harmonic transition-state theory on r2SCAN+rVV10//rev-vdW-DF2 gives H<sub>2</sub>O<sub>2</sub>(ads) → OOH(ads) + H(ads) on Ir(111) at a PF<sub>3</sub> precoverage of 2.9 nm⁻² (slab area 1.03 × 10⁻¹⁴ cm² per cell) (remark: the same calculation in rev-vdW-DF2 missed its lab check on clean surfaces' barriers; may be too fast, as any rise to the separated fragments isn't counted; a reactant or product has no intact minimum; further bonds break past the saddle) a decadic logarithm of the forward rate coefficient in s⁻¹ at 200 °C of 7.2, a decadic logarithm of the forward rate coefficient in s⁻¹ at 300 °C of 8.1 and a decadic logarithm of the forward rate coefficient in s⁻¹ at 400 °C of 8.8.
harmonic transition-state theory on r2SCAN+rVV10//rev-vdW-DF2 gives the elementary step *N<sub>2</sub>H<sub>4</sub> → *NH<sub>2</sub>NH + *H on Rh(111) in the presence of 1.9 adsorbed MeCp per nm² (slab area 1.57 × 10⁻¹⁴ cm² per cell) (remark: the same calculation in rev-vdW-DF2 missed its lab check on clean surfaces' barriers; the slab's lower magnetic state isn't used) a decadic logarithm of the forward rate coefficient in s⁻¹ at 200 °C of 6.2, a decadic logarithm of the forward rate coefficient in s⁻¹ at 300 °C of 7.2, a decadic logarithm of the forward rate coefficient in s⁻¹ at 400 °C of 7.9 and a common logarithm of the rate constant of the back reaction in s⁻¹ per site, at 300 °C and unit coverages of 2.7.
harmonic transition-state theory on r2SCAN+rVV10//rev-vdW-DF2 gives the reaction Ru(hfac)2(CO)2* → Ru(hfac)2(CO)* + CO* on Ru(0001) precovered with 3.8 CO per nm² (1.59 nm² cell, hfac: hexafluoroacetylacetonate) (remark: the same calculation in rev-vdW-DF2 missed its lab check on clean surfaces' barriers; may be too fast, as any rise to the separated fragments isn't counted) a decadic logarithm of the forward rate coefficient in s⁻¹ at 200 °C of 11.5, a decadic logarithm of the forward rate coefficient in s⁻¹ at 300 °C of 11.8 and a decadic logarithm of the forward rate coefficient in s⁻¹ at 400 °C of 12.0.
harmonic transition-state theory on optB88-vdW//rev-vdW-DF2 predicts that the reaction MoCp2Cl2* → MoCpCl2* + (Cp)* on Mo(110) precovered with 11.4 H per nm² (slab area 1.75 × 10⁻¹⁴ cm² per cell) (remark: the same calculation in rev-vdW-DF2 missed its lab check on clean surfaces' barriers; an adsorbed state may be short-lived; DFT didn't follow the whole path; may be too fast, as any rise to the separated fragments isn't counted) has a decadic logarithm of the forward rate coefficient in s⁻¹ at 200 °C of -1.3, a decadic logarithm of the forward rate coefficient in s⁻¹ at 300 °C of 1.1 and a decadic logarithm of the forward rate coefficient in s⁻¹ at 400 °C of 2.8.
harmonic transition-state theory on r2SCAN+rVV10//rev-vdW-DF2 gives the reaction CH3OH* → CH2OH* + H* on Al/Ru-terminated RuAl(110) (remark: the same calculation in rev-vdW-DF2 missed its lab check on barriers; the slab's lower magnetic state isn't used) a decadic logarithm of the forward rate coefficient in s⁻¹ at 200 °C of 6.9, a decadic logarithm of the forward rate coefficient in s⁻¹ at 300 °C of 7.8, a decadic logarithm of the forward rate coefficient in s⁻¹ at 400 °C of 8.4, a common logarithm of the rate constant of the back reaction in s⁻¹ per site, at 300 °C and unit coverages of 4.0 and a common logarithm of the reaction probability per molecule striking the surface from the gas at 300 °C of -1.6.